Computed values

Compound, Space group, System, Method, Hole effective mass (harmonic mean over directions) [m_e], E_strained − E_unstrained [meV per atom], Uniaxial tensile stress (negative in compression) [GPa]
scheelite-type PbWO4, I41/a, +1% uniaxial strain along [001], DFT-r2SCAN, 1.453, 0.232, 0.677